First-principles data

According to HSE06 hybrid DFT, Na3InCl6 in R3 has an effective mass of electrons of 0.62 m0. At the HSEsol level, CdSiO3 in P21/c shows an effective mass of electrons of 0.38 m0.